Calculated properties

1. tetragonal Ni9RuGa2 (P4/mmm, #123): r2SCAN E_f -0.15 eV atom⁻¹
2. trigonal Tl2Ni3PdSe6 (P-3m1, #164): r2SCAN E_f -0.40 eV atom⁻¹
3. monoclinic (NH4)2PO3F·H2O (P21/c, #14): r²SCAN+rVV10 E_f -1.17 eV atom⁻¹
4. MgMnPdAu (F-43m): r2SCAN E_f -0.53 eV atom⁻¹
5. Ca3TeS2 (P-3m1): r²SCAN+rVV10 E_f -2.25 eV atom⁻¹
6. monoclinic cesium hexachlorobismuthate(III) (C2/c, #15): r²SCAN+rVV10 E_f -1.98 eV atom⁻¹
7. triclinic Ca(OH)Cl·4H2O (P-1, #2): r²SCAN+rVV10 E_f -1.41 eV atom⁻¹
8. monoclinic Hf2Mo3Si4 (P21/c, #14): r2SCAN E_f -0.67 eV atom⁻¹